compound & space group & theory & calculated E$_g$^dir [eV] & mass per unit volume [g/cm³] & energy relative to competing phases [meV atom⁻¹] \\
\hline
Ba$_3$Cd$_2$O$_4$Br$_2$ & I4/mmm, tetragonal & hybrid DFT (HSE06) & 2.48 & 6.01 & 64 \\